Simulation summary

At the HSE06-D3(BJ)//r2SCAN+rVV10 level, bis(acetylacetonato)dicarbonylruthenium adsorbed on methylated amorphous SiO2 (a model of SiOCH), with 2.8 Si-CH3 and 1.4 OH per nm² (1.45 nm² cell) (remark: not checked against measurements; one patch of a glass that a learned potential made; the slab may have a lower form) shows a molecular adsorption energy (negative if bound) of -1.18 eV.